r²SCAN+rVV10 predicts that monoclinic SrSb$_{2}$O$_{4}$ [C2/m, No. 12] has a V/N of 18.0 Å³/atom.
r²SCAN+U predicts that tetragonal TiFeSr$_{3}$O$_{7}$ [I4mm, No. 107] has a V/N of 12.7 Å³/atom.
r²SCAN gives hexagonal Ga$_{2}$Ni$_{3}$Sc [P6$_{3}$/mmc, No. 194] a V/N of 13.4 Å³/atom.
r²SCAN predicts that cubic IrK$_{3}$H$_{6}$ [Fm$\bar{3}$m, No. 225] has a V/N of 14.5 Å³/atom.